Computed values

RbAgO [I4/mmm], -1.5% biaxial strain in the (100) plane, other dimensions held
functional: DFT (PBEsol)
calculated smallest direct gap: 1.518 eV